{"compound": "AlPS4", "space_group": "C2/m", "method": "r2SCAN+rVV10", "per-atom electron population of the occupied Al(3p) states": 1.7, "per-atom electron population of the occupied P(3p) states": 2.8, "per-atom electron population of the occupied S(3p) states": 4.5, "barycentre of the filled part of the S 3p band referenced to the valence band edge E_v [eV]": -2.78}
{"compound": "triclinic C12H17Cl2N2O3Re", "space_group": "P1", "method": "r2SCAN+rVV10", "per-atom electron population of the occupied N(2p) states": 3.4, "barycentre of the filled part of the N 2p band referenced to the valence band edge E_v [eV]": -6.34, "per-atom electron population of the occupied H(1s) states": 0.6, "barycentre of the filled part of the H 1s band referenced to the valence band edge E_v [eV]": -5.63, "per-atom electron population of the occupied Re(5d) states": 4.7, "barycentre of the filled part of the Re 5d band referenced to the valence band edge E_v [eV]": -3.90}
{"compound": "tetragonal intermetallic YPt6Zn", "space_group": "P4/mmm", "method": "DFT (r2SCAN)", "per-atom electron population of the occupied Y(4d) states": 2.3, "occupied Y 4d band center relative to the Fermi level [eV]": -3.30, "per-atom electron population of the occupied Pt(5d) states": 9.0, "occupied Pt 5d band center relative to the Fermi level [eV]": -3.18, "per-atom electron population of the occupied Zn(3d) states": 10, "occupied Zn 3d band center relative to the Fermi level [eV]": -7.06}
{"compound": "orthorhombic Hf3NiRu2GaAl2", "space_group": "Amm2", "method": "DFT (r2SCAN)", "per-atom electron population of the occupied Hf(5d) states": 3.0, "occupied Hf 5d band center relative to the Fermi level [eV]": -2.53, "per-atom electron population of the occupied Ni(3d) states": 8.9, "occupied Ni 3d band center relative to the Fermi level [eV]": -2.22, "per-atom electron population of the occupied Ru(4d) states": 7.4, "occupied Ru 4d band center relative to the Fermi level [eV]": -2.51}
{"compound": "monoclinic C18H15Br2NO2", "space_group": "Pc", "method": "r2SCAN+rVV10", "per-atom electron population of the occupied C(2p) states": 2.7, "barycentre of the filled part of the C 2p band referenced to the valence band edge E_v [eV]": -5.40, "per-atom electron population of the occupied H(1s) states": 0.7, "barycentre of the filled part of the H 1s band referenced to the valence band edge E_v [eV]": -6.07, "per-atom electron population of the occupied O(2p) states": 4.5, "barycentre of the filled part of the O 2p band referenced to the valence band edge E_v [eV]": -4.41}
{"compound": "triclinic C10H8ClNO", "space_group": "P-1", "method": "r2SCAN+rVV10", "per-atom electron population of the occupied C(2p) states": 2.7, "barycentre of the filled part of the C 2p band referenced to the valence band edge E_v [eV]": -4.70, "per-atom electron population of the occupied H(1s) states": 0.6, "barycentre of the filled part of the H 1s band referenced to the valence band edge E_v [eV]": -5.40, "per-atom electron population of the occupied O(2p) states": 4.7, "barycentre of the filled part of the O 2p band referenced to the valence band edge E_v [eV]": -3.44}
{"compound": "hexagonal Y3Mg3RhIrCu", "space_group": "P-6", "method": "DFT (r2SCAN)", "per-atom electron population of the occupied Y(4d) states": 2.2, "occupied Y 4d band center relative to the Fermi level [eV]": -2.23, "per-atom electron population of the occupied Rh(4d) states": 8.6, "occupied Rh 4d band center relative to the Fermi level [eV]": -2.26, "per-atom electron population of the occupied Ir(5d) states": 8.3, "occupied Ir 5d band center relative to the Fermi level [eV]": -2.50}
{"compound": "H2O", "space_group": "Cmc21", "method": "r2SCAN+rVV10", "per-atom electron population of the occupied H(1s) states": 0.4, "barycentre of the filled part of the H 1s band referenced to the valence band edge E_v [eV]": -5.54, "per-atom electron population of the occupied O(2p) states": 5.0, "barycentre of the filled part of the O 2p band referenced to the valence band edge E_v [eV]": -2.41}
{"compound": "monoclinic potassium uranium vanadium telluride K3U2VTe6", "space_group": "C2/m", "method": "r2SCAN+rVV10", "per-atom electron population of the occupied K(3p) states": 6.0, "barycentre of the filled part of the K 3p band referenced to the valence band edge E_v [eV]": -14.68, "per-atom electron population of the occupied U(6d) states": 2.2, "per-atom electron population of the occupied U(5f) states": 3.0, "barycentre of the filled part of the U 5f band referenced to the valence band edge E_v [eV]": -0.64, "per-atom electron population of the occupied V(3d) states": 3.7}
{"compound": "tetragonal C16H16BLiO20", "space_group": "I-4", "method": "r2SCAN+rVV10", "per-atom electron population of the occupied O(2p) states": 4.6, "barycentre of the filled part of the O 2p band referenced to the valence band edge E_v [eV]": -3.70}
{"compound": "tetragonal intermetallic LaTi2Ir2", "space_group": "I4/mmm", "method": "DFT (r2SCAN)", "per-atom electron population of the occupied La(5d) states": 2.2, "occupied La 5d band center relative to the Fermi level [eV]": -2.39, "per-atom electron population of the occupied La(4f) states": 0.2, "occupied La 4f band center relative to the Fermi level [eV]": -2.11, "per-atom electron population of the occupied Ti(3d) states": 2.8, "occupied Ti 3d band center relative to the Fermi level [eV]": -2.19}
{"compound": "orthorhombic intermetallic Ta4W3Rh", "space_group": "Pmmm", "method": "DFT (r2SCAN)", "per-atom electron population of the occupied Ta(5d) states": 3.9, "occupied Ta 5d band center relative to the Fermi level [eV]": -2.61, "per-atom electron population of the occupied W(5d) states": 5.1, "occupied W 5d band center relative to the Fermi level [eV]": -2.30, "per-atom electron population of the occupied Rh(4d) states": 8.2, "occupied Rh 4d band center relative to the Fermi level [eV]": -3.62}
{"compound": "hexagonal intermetallic Ca6PdBi2", "space_group": "P-62m", "method": "r2SCAN+rVV10", "per-atom electron population of the occupied Pd(4d) states": 9.7, "occupied Pd 4d band center relative to the Fermi level [eV]": -2.78, "per-atom electron population of the occupied Bi(6s) states": 1.9, "occupied Bi 6s band center relative to the Fermi level [eV]": -10.93, "per-atom electron population of the occupied Bi(6p) states": 4.9, "occupied Bi 6p band center relative to the Fermi level [eV]": -2.43}
{"compound": "tetragonal intermetallic Ti2RhZn", "space_group": "P4/mmm", "method": "DFT (r2SCAN)", "per-atom electron population of the occupied Ti(3d) states": 3.0, "occupied Ti 3d band center relative to the Fermi level [eV]": -2.08, "per-atom electron population of the occupied Rh(4d) states": 8.3, "occupied Rh 4d band center relative to the Fermi level [eV]": -3.51, "per-atom electron population of the occupied Zn(3d) states": 9.9, "occupied Zn 3d band center relative to the Fermi level [eV]": -7.50}
{"compound": "monoclinic VSbSe4", "space_group": "C2/m", "method": "r2SCAN+rVV10", "per-atom electron population of the occupied V(3d) states": 3.6, "barycentre of the filled part of the V 3d band referenced to the valence band edge E_v [eV]": -1.77, "per-atom electron population of the occupied Sb(5s) states": 1.6, "barycentre of the filled part of the Sb 5s band referenced to the valence band edge E_v [eV]": -9.77, "per-atom electron population of the occupied Sb(5p) states": 2.6, "per-atom electron population of the occupied Se(4p) states": 4.5}
{"compound": "orthorhombic cesium cobalt iodide Cs2CoI4", "space_group": "Pnma", "method": "r2SCAN+U+rVV10", "per-atom electron population of the occupied Cs(5p) states": 6.0, "barycentre of the filled part of the Cs 5p band referenced to the valence band edge E_v [eV]": -7.32, "per-atom electron population of the occupied Co(3d) states": 7.4, "barycentre of the filled part of the Co 3d band referenced to the valence band edge E_v [eV]": -3.44, "per-atom electron population of the occupied I(5p) states": 5.6, "barycentre of the filled part of the I 5p band referenced to the valence band edge E_v [eV]": -1.10}
{"compound": "hexagonal SrRh6SiAs3", "space_group": "P-6m2", "method": "DFT (r2SCAN)", "per-atom electron population of the occupied Rh(4d) states": 8.4, "occupied Rh 4d band center relative to the Fermi level [eV]": -2.95, "per-atom electron population of the occupied Si(3p) states": 2.7, "occupied Si 3p band center relative to the Fermi level [eV]": -4.79, "per-atom electron population of the occupied As(4s) states": 1.6, "occupied As 4s band center relative to the Fermi level [eV]": -12.16}
{"compound": "monoclinic cesium lead tantalum oxide CsPbTaO4", "space_group": "P21/m", "method": "r2SCAN+rVV10", "per-atom electron population of the occupied Ta(5d) states": 2.5, "barycentre of the filled part of the Ta 5d band referenced to the valence band edge E_v [eV]": -2.77, "per-atom electron population of the occupied O(2p) states": 4.9, "barycentre of the filled part of the O 2p band referenced to the valence band edge E_v [eV]": -1.80}
{"compound": "orthorhombic cesium sodium gallium phosphide Cs2NaGaP2", "space_group": "Ibam", "method": "r2SCAN+rVV10", "per-atom electron population of the occupied Cs(5p) states": 5.9, "barycentre of the filled part of the Cs 5p band referenced to the valence band edge E_v [eV]": -9.51, "per-atom electron population of the occupied Ga(4s) states": 1.0, "barycentre of the filled part of the Ga 4s band referenced to the valence band edge E_v [eV]": -6.35, "per-atom electron population of the occupied Ga(4p) states": 1.9, "per-atom electron population of the occupied P(3p) states": 4.3}
{"compound": "tetragonal cesium rubidium gold phosphide CsRbAu4P2", "space_group": "I-4m2", "method": "r2SCAN+rVV10", "per-atom electron population of the occupied Cs(5p) states": 6.0, "barycentre of the filled part of the Cs 5p band referenced to the valence band edge E_v [eV]": -9.27, "per-atom electron population of the occupied Rb(4p) states": 6.0, "barycentre of the filled part of the Rb 4p band referenced to the valence band edge E_v [eV]": -12.09, "per-atom electron population of the occupied Au(5d) states": 9.7, "barycentre of the filled part of the Au 5d band referenced to the valence band edge E_v [eV]": -4.02}
{"compound": "tetragonal cesium manganese neptunium oxide Cs2MnNpO6", "space_group": "I4/mmm", "method": "r2SCAN+U", "per-atom electron population of the occupied Np(5f) states": 3.5, "barycentre of the filled part of the Np 5f band referenced to the valence band edge E_v [eV]": -2.70, "per-atom electron population of the occupied O(2p) states": 4.7, "barycentre of the filled part of the O 2p band referenced to the valence band edge E_v [eV]": -2.57}
{"compound": "tetragonal intermetallic HfAuIn", "space_group": "I4/mmm", "method": "DFT (r2SCAN)", "per-atom electron population of the occupied In(5p) states": 2.1, "occupied In 5p band center relative to the Fermi level [eV]": -3.21}
{"compound": "orthorhombic intermetallic CaLaPd2Al4", "space_group": "Amm2", "method": "DFT (r2SCAN)", "per-atom electron population of the occupied Al(3p) states": 2.3, "occupied Al 3p band center relative to the Fermi level [eV]": -2.60}
{"compound": "hexagonal Zr3RhPtAuZn3", "space_group": "P-6", "method": "DFT (r2SCAN)", "per-atom electron population of the occupied Zr(4d) states": 3.2, "occupied Zr 4d band center relative to the Fermi level [eV]": -2.38, "per-atom electron population of the occupied Rh(4d) states": 8.4, "occupied Rh 4d band center relative to the Fermi level [eV]": -3.02, "per-atom electron population of the occupied Pt(5d) states": 9.0, "occupied Pt 5d band center relative to the Fermi level [eV]": -4.00}
{"compound": "orthorhombic intermetallic Ni7Pt5", "space_group": "Pmmm", "method": "DFT (r2SCAN)", "per-atom electron population of the occupied Ni(3d) states": 8.7, "occupied Ni 3d band center relative to the Fermi level [eV]": -2.19, "per-atom electron population of the occupied Pt(5d) states": 9.0, "occupied Pt 5d band center relative to the Fermi level [eV]": -3.76}
{"compound": "La2CoCuGe4", "space_group": "Amm2", "method": "DFT (r2SCAN)", "per-atom electron population of the occupied La(5d) states": 2.2, "occupied La 5d band center relative to the Fermi level [eV]": -2.66, "per-atom electron population of the occupied La(4f) states": 0.2, "occupied La 4f band center relative to the Fermi level [eV]": -1.76, "per-atom electron population of the occupied Co(3d) states": 7.9, "occupied Co 3d band center relative to the Fermi level [eV]": -1.71}
{"compound": "V9Se8", "space_group": "P1", "method": "DFT (r2SCAN)", "per-atom electron population of the occupied V(3d) states": 3.9, "barycentre of the filled part of the V 3d band referenced to the valence band edge E_v [eV]": -1.73, "per-atom electron population of the occupied Se(4p) states": 4.6, "barycentre of the filled part of the Se 4p band referenced to the valence band edge E_v [eV]": -3.95}
{"compound": "SrYMg2Au4", "space_group": "R-3m", "method": "DFT (r2SCAN)", "per-atom electron population of the occupied Y(4d) states": 2.4, "occupied Y 4d band center relative to the Fermi level [eV]": -2.74, "per-atom electron population of the occupied Au(5d) states": 9.8, "occupied Au 5d band center relative to the Fermi level [eV]": -4.93}
{"compound": "monoclinic thallium lanthanum neptunium oxide TlLa2NpO8", "space_group": "P2/m", "method": "DFT (r2SCAN)", "per-atom electron population of the occupied La(4f) states": 0.2, "barycentre of the filled part of the La 4f band referenced to the valence band edge E_v [eV]": -1.50, "per-atom electron population of the occupied Np(6d) states": 1.6, "barycentre of the filled part of the Np 6d band referenced to the valence band edge E_v [eV]": -3.50, "per-atom electron population of the occupied Np(5f) states": 3.5, "barycentre of the filled part of the Np 5f band referenced to the valence band edge E_v [eV]": -1.92}
{"compound": "NiV2Te4", "space_group": "C2/m", "method": "DFT (r2SCAN)", "per-atom electron population of the occupied Ni(3d) states": 8.8, "occupied Ni 3d band center relative to the Fermi level [eV]": -2.40, "per-atom electron population of the occupied V(3d) states": 3.9, "occupied V 3d band center relative to the Fermi level [eV]": -1.62, "per-atom electron population of the occupied Te(5s) states": 1.8, "occupied Te 5s band center relative to the Fermi level [eV]": -11.51}
{"compound": "monoclinic Ti4Nb2C3As3", "space_group": "C2/c", "method": "DFT (r2SCAN)", "per-atom electron population of the occupied Ti(3d) states": 2.8, "occupied Ti 3d band center relative to the Fermi level [eV]": -2.60, "per-atom electron population of the occupied Nb(4d) states": 4.1, "per-atom electron population of the occupied C(2p) states": 3.3, "occupied C 2p band center relative to the Fermi level [eV]": -3.63, "per-atom electron population of the occupied As(4s) states": 1.6}
{"compound": "orthorhombic lead zinc nickel oxide PbZnNiO4", "space_group": "Imma", "method": "r2SCAN+U", "per-atom electron population of the occupied Pb(6s) states": 0.9, "barycentre of the filled part of the Pb 6s band referenced to the valence band edge E_v [eV]": -7.64, "per-atom electron population of the occupied Pb(6p) states": 0.9, "barycentre of the filled part of the Pb 6p band referenced to the valence band edge E_v [eV]": -4.31, "per-atom electron population of the occupied Zn(3d) states": 9.9, "barycentre of the filled part of the Zn 3d band referenced to the valence band edge E_v [eV]": -4.96}